First-principles data

With RPBE//rev-vdW-DF2, we obtain for the reaction (EtCp)* → cyclo[C(CHCH3)CHCHCHCH]* + H* on Al/Ni-terminated NiAl(110) an activation barrier from the adsorbed reactant of 0.95 eV.